Calculated properties

Task: estimate the r2SCAN on HSE06 geometries result for F(O)-F(i) in m-zirconium(IV) oxide (charge +1, spin 1/2, on the O site with 3 Zr at a mean 2.09 Å, about C1 symmetry, nucleus: F with 3 Zr at 2.23 to 2.25 Å, 1 F at 2.24 Å and 3 O at 2.44 to 2.54 Å, part of the defect, 3.53 Å from the atom with the most spin).
Answer: spin density integrated over the atom's Voronoi cell 0.001 electrons

Q: What does RPBE on r2SCAN+rVV10 geometries give for isolated Ca atom on substrate-free 1H-MoTe2 single layer with a through-thickness Te divacancy, one Te atom missing from each face at the same lateral site (remark: not checked against measurements; assumes that the spin changes freely; leaving the opening costs more)?
A: The ΔE‡ for passage through the sheet, relative to the landing site is 1.19 eV.

Task: estimate the DFT-r2SCAN result for a Ga atom (bonded to 4 O; 3.26 Å from the defect) at an O vacancy (charge +2; the missing O was bonded to 2 Ga and 1 Zn; nearest metals Zn at 1.6 Å, Ga at 2.2 Å, Ga at 2.6 Å, Zn at 3.2 Å and Ga at 3.3 Å) in amorphous Ga-Zn oxide (Ga:Zn = 1:1) (remark: not checked against measurements; a learned potential made the glass; includes a lasting rearrangement of the glass; without the cell's charged background, about 0.2 eV higher per unit of positive charge; with the core hole its sign may differ).
Answer: Ga 1s BE shift (initial state only) vs. mean Ga BE of the defect-free film 0.09 eV and Ga 1s BE shift (initial state only, same atom, defective minus pristine) -0.34 eV

Task: estimate the r2SCAN+rVV10 result for a loss peak (mostly the N-H stretch of hydrogen-bonded NH2 bonded to Hf and Si; the higher in wavenumber of 2 such) in the infrared difference spectrum (after less before, reacting groups only, field normal to the surface, 20 cm-1 line width) of the step N-H* + N-Hf(NH2)3* → (N)2Hf(NH2)2* + NH3 (earlier: HfCl4 binds at N-H and loses Cl as HCl, then NH3 replaces the grafted group's Cl with NH2, releasing HCl (three times)) on β-Si3N4(0001) with 6.0 NH2 and 6.0 NH per nm² (1.5 nm² cell) (remark: not checked against measurements; the product may have lower forms).
Answer: decrease in IR intensity per cell (single-line equivalent, matched by peak height) 14 km/mol